First-principles data

compound & case & method & remark & out-of-plane strain in the film's middle (relative to the bulk at the same in-plane lattice) [%] \\
\hline
short-circuited thin-film capacitor of (001)-oriented P4mm KNbO$_{3}$ contacted by the NbO$_{2}$ planes of two SrNbO$_{3}$(001) electrodes & 17 cation planes thick, ending in KO, cubic perovskite SrNbO3 strained to fit the film, started as one domain, polarity named as it started & r2SCAN+rVV10 & not checked against measurements; the film split into two opposed domains, so its polarization and field are only means & -0.9 \\